tetragonal Y₂ScGe₂(100) surface [#127], 10.9 Å slab / DFT-r2SCAN / mean NN distance 2.787 angstrom / slab thickness between the outermost nuclei 9.724 angstrom / minimum atomic pair distance r_min 2.558 angstrom